Computed values

PBEsol predicts that the (11-20) surface plane of hexagonal AgCo3Ni2 (P-6m2, no. 187) (5.1 Å film) has a mean nearest-neighbor separation of 2.383 angstrom, a vertical distance between the film's topmost and bottommost nuclei of 4.476 angstrom and a minimum atomic pair distance r_min of 2.323 angstrom.
PBEsol gives the (110) surface plane of tetragonal MgNNi (P4/mmm, no. 123) (11.0 Å film) a mean nearest-neighbor separation of 1.905 angstrom, a vertical distance between the film's topmost and bottommost nuclei of 8.980 angstrom and a minimum atomic pair distance r_min of 1.770 angstrom.
HSE06 predicts that the (100) surface of Zn4STe3 (I-42m) (11.8 Å film) has a mean nearest-neighbor separation of 2.434 angstrom, a vertical distance between the film's topmost and bottommost nuclei of 9.462 angstrom and a minimum atomic pair distance r_min of 2.223 angstrom.
PBEsol predicts that the (001) surface plane of tetragonal As2HfMn4 (P4_2/mnm, no. 136) (9.4 Å film) (remark: doubtful) has a mean nearest-neighbor separation of 2.414 angstrom, a vertical distance between the film's topmost and bottommost nuclei of 8.142 angstrom and a minimum atomic pair distance r_min of 2.290 angstrom.
HSE06 gives the (001) surface plane of orthorhombic AsScSe (Pnma, no. 62) (18.1 Å film) a mean nearest-neighbor separation of 2.624 angstrom, a vertical distance between the film's topmost and bottommost nuclei of 17.27 angstrom and a minimum atomic pair distance r_min of 2.494 angstrom.
r²SCAN+D3(BJ) gives a sheet of monoclinic Mn2NbS6 (C2/m, no. 12) (2 layers) a mean nearest-neighbor separation of 2.347 angstrom, an out-of-plane distance between the outermost atoms of 8.749 angstrom and an average spacing between neighboring layers of 5.782 angstrom.
PBEsol predicts that the (110) surface plane of CsCl-type SbU (15.6 Å film) has a mean nearest-neighbor separation of 3.133 angstrom, a vertical distance between the film's topmost and bottommost nuclei of 13.40 angstrom and a minimum atomic pair distance r_min of 3.050 angstrom.
r²SCAN predicts that the (010) surface plane of orthorhombic Au5Pt (Cmmm, no. 65) (17.9 Å film) has a mean nearest-neighbor separation of 2.842 angstrom, a vertical distance between the film's topmost and bottommost nuclei of 15.96 angstrom and a minimum atomic pair distance r_min of 2.824 angstrom.
r²SCAN gives the (100) surface plane of tetragonal AuBr4Cl2CuRb2 (I4/mmm, no. 139) (11.1 Å film) a mean nearest-neighbor separation of 2.611 angstrom, a vertical distance between the film's topmost and bottommost nuclei of 10.95 angstrom and a minimum atomic pair distance r_min of 2.134 angstrom.
r²SCAN predicts that the (010) surface of B3PAsSb (Cm) (5.1 Å film) has a mean nearest-neighbor separation of 2.001 angstrom, a vertical distance between the film's topmost and bottommost nuclei of 4.005 angstrom and a minimum atomic pair distance r_min of 1.900 angstrom.
r²SCAN gives the (100) surface plane of rutile CrO2 (4.4 Å film) a mean nearest-neighbor separation of 1.801 angstrom, a vertical distance between the film's topmost and bottommost nuclei of 3.880 angstrom and a minimum atomic pair distance r_min of 1.795 angstrom.
PBEsol gives a (110) film of CaInLaZn (about 8 Å thick, with Sr for the outermost Ca) a mean nearest-neighbor separation of 3.164 angstrom, an out-of-plane distance between the outermost atoms of 6.058 angstrom and a nearest-neighbor distance between a substituted site and the rest of the film of 3.388 angstrom.
r²SCAN predicts that the (11-20) surface plane of rhombohedral Ni2PdPt (R-3m, no. 166) (6.6 Å film) has a mean nearest-neighbor separation of 2.466 angstrom, a vertical distance between the film's topmost and bottommost nuclei of 5.457 angstrom and a minimum atomic pair distance r_min of 2.310 angstrom.
r²SCAN predicts that the (10-10) surface plane of hexagonal Co3GeNb2 (P6_3/mmc, no. 194) (4.2 Å film) has a mean nearest-neighbor separation of 2.404 angstrom, a vertical distance between the film's topmost and bottommost nuclei of 2.936 angstrom and a minimum atomic pair distance r_min of 2.323 angstrom.
r²SCAN predicts that the (110) surface plane of monoclinic Co4Ga3Hf2 (C2/m, no. 12) (11.1 Å film) (remark: doubtful) has a mean nearest-neighbor separation of 2.462 angstrom, a vertical distance between the film's topmost and bottommost nuclei of 9.925 angstrom and a minimum atomic pair distance r_min of 2.409 angstrom.
r²SCAN gives the (001) surface plane of orthorhombic CoFe4 (Fmmm, no. 69) (9.9 Å film) a mean nearest-neighbor separation of 2.452 angstrom, a vertical distance between the film's topmost and bottommost nuclei of 7.991 angstrom and a minimum atomic pair distance r_min of 2.440 angstrom.
r²SCAN gives the (001) surface plane of orthorhombic Mo11V (Immm, no. 71) (6.6 Å film) a mean nearest-neighbor separation of 2.638 angstrom, a vertical distance between the film's topmost and bottommost nuclei of 4.290 angstrom and a minimum atomic pair distance r_min of 2.631 angstrom.
r²SCAN gives the (11-20) surface plane of rhombohedral AuPt2Ru (R-3m, no. 166) (5.5 Å film) a mean nearest-neighbor separation of 2.593 angstrom, a vertical distance between the film's topmost and bottommost nuclei of 4.351 angstrom and a minimum atomic pair distance r_min of 2.456 angstrom.
HSE06 predicts that the (100) surface plane of tetragonal Cl2Cs2F4Pt (I4/mmm, no. 139) (10.4 Å film) has a mean nearest-neighbor separation of 2.319 angstrom, a vertical distance between the film's topmost and bottommost nuclei of 9.623 angstrom and a minimum atomic pair distance r_min of 1.946 angstrom.
PBEsol gives the (10-10) surface plane of hexagonal CrNbP (P-62m, no. 189) (11.0 Å film) a mean nearest-neighbor separation of 2.397 angstrom, a vertical distance between the film's topmost and bottommost nuclei of 9.629 angstrom and a minimum atomic pair distance r_min of 2.275 angstrom.
r²SCAN predicts that the (100) surface plane of orthorhombic Ag2CaSe4Si (I222, no. 23) (3.5 Å film) has a mean nearest-neighbor separation of 2.470 angstrom, a vertical distance between the film's topmost and bottommost nuclei of 2.321 angstrom and a minimum atomic pair distance r_min of 2.330 angstrom.
r²SCAN predicts that the (100) surface plane of monoclinic Pb3Se2Sn2Te3 (C2/m, no. 12) (6.4 Å film) has a mean nearest-neighbor separation of 2.916 angstrom, a vertical distance between the film's topmost and bottommost nuclei of 5.501 angstrom and a minimum atomic pair distance r_min of 2.871 angstrom.
r²SCAN gives the (11-20) surface plane of rhombohedral La2Zn2Zr3 (R3m, no. 160) (10.2 Å film) a mean nearest-neighbor separation of 2.869 angstrom, a vertical distance between the film's topmost and bottommost nuclei of 8.761 angstrom and a minimum atomic pair distance r_min of 2.681 angstrom.
r²SCAN+D3(BJ) predicts that a sheet of monoclinic GaIn3Se3Te (Pm, no. 6) (1 layer) has a mean nearest-neighbor separation of 2.597 angstrom, an out-of-plane distance between the outermost atoms of 5.357 angstrom, a unit-cell edge length a of 4.035 angstrom and a unit cell dimension b of 6.972 angstrom.
r²SCAN predicts that the (100) surface plane of orthorhombic In3NP2 (Imm2, no. 44) (7.9 Å film) has a mean nearest-neighbor separation of 2.257 angstrom, a vertical distance between the film's topmost and bottommost nuclei of 6.713 angstrom and a minimum atomic pair distance r_min of 2.071 angstrom.
r²SCAN gives the (001) surface plane of γ-NOTa (19.2 Å film) a mean nearest-neighbor separation of 1.939 angstrom, a vertical distance between the film's topmost and bottommost nuclei of 17.54 angstrom and a minimum atomic pair distance r_min of 1.871 angstrom.
r²SCAN predicts that the (110) surface plane of tetragonal Ni4Ti (I4/m, no. 87) (7.9 Å film) has a mean nearest-neighbor separation of 2.422 angstrom, a vertical distance between the film's topmost and bottommost nuclei of 6.848 angstrom and a minimum atomic pair distance r_min of 2.385 angstrom.
r²SCAN gives the (100) surface of MoIr5 (C2/m) (12.2 Å film) a mean nearest-neighbor separation of 2.638 angstrom, a vertical distance between the film's topmost and bottommost nuclei of 10.71 angstrom and a minimum atomic pair distance r_min of 2.561 angstrom.
r²SCAN predicts that the (110) surface of Sc4AgZn (P4/mmm) (6.9 Å film) has a mean nearest-neighbor separation of 2.840 angstrom, a vertical distance between the film's topmost and bottommost nuclei of 4.480 angstrom and a minimum atomic pair distance r_min of 2.785 angstrom.
r²SCAN gives the (110) surface plane of tetragonal Au2Sn (I4/mmm, no. 139) (13.1 Å film) a mean nearest-neighbor separation of 2.786 angstrom, a vertical distance between the film's topmost and bottommost nuclei of 10.72 angstrom and a minimum atomic pair distance r_min of 2.776 angstrom.
r²SCAN predicts that the (010) surface plane of orthorhombic Pt2Ru5 (Immm, no. 71) (3.8 Å film) has a mean nearest-neighbor separation of 2.532 angstrom, a vertical distance between the film's topmost and bottommost nuclei of 1.944 angstrom and a minimum atomic pair distance r_min of 2.489 angstrom.
r²SCAN predicts that the (100) surface plane of orthorhombic Au3In8Pd2 (Cmmm, no. 65) (9.2 Å film) has a mean nearest-neighbor separation of 2.773 angstrom, a vertical distance between the film's topmost and bottommost nuclei of 8.583 angstrom and a minimum atomic pair distance r_min of 2.746 angstrom.